{"compound": "PdSeS", "space_group": "P21/c", "system": "neutral sulfur antisite on the selenium site, 24 atoms per supercell, pure elements as reference", "method": "LDA", "remark": "doubtful: it includes the strain energy of another functional's geometry", "energy of formation [eV]": -0.39}
{"compound": "SnGe2SeTe2", "space_group": "P3m1", "system": "(11-20) slab, d_slab = 8.5 Å", "method": "HSE06@PBE", "calculated minimum direct energy gap [eV]": 1.204}